First-principles data

Task: estimate the r²SCAN+U result for triclinic Al3Fe5Ca8O20 (P1).
Answer: B_0 144 GPa

Q: What does r²SCAN+rVV10 give for rhombohedral nickel selenide (NiSe) (R-3m)?
A: The B_0 is 69 GPa.